Simulation summary

## Mn5 Ta1 in P-62m
LDA results
calculated bandgap: 0.0 eV

## S4 Sn1 Zr1 in P-4m2, -3% uniaxial strain along [001], other dimensions held
SCAN0 results
calculated bandgap: 2.7 eV

## Be2Si2BiAs3 in C2
DD-r2SCANH results
calculated bandgap: 1.1 eV

## C10H9N3 in P-1, at 2 GPa
DD-RSH-CAM results
calculated bandgap: 4.9 eV

## Au4 In3 Sb2 Sn3 in R3m, +0.5% biaxial strain in the (0001) plane
HSE06 results
calculated bandgap: 0.0 eV

## Al1 Hg1 S1 Sb1 in R3m
PBEsol results
calculated bandgap: 0.0 eV

## In2 Se8 Zn5 in I-4m2
PBEsol results
calculated bandgap: 0.9 eV

## Li2 Mg1 S6 Y3 in C2/m, +2.25% shear strain between [001] and [010]
r2SCAN+SOC results
calculated bandgap: 0.0 eV